HSE run on ordered Cs0.5K0.5CaAs (P4mm, No. 99) finished: D_calc = 3.121 g cm⁻³, nearest-neighbor distance averaged over all atoms = 3.165 Å, lattice parameter a = 5.163 Å, lattice parameter c = 8.025 Å, ⟨dNN⟩ (As site, 4-fold coordination) = 2.973 Å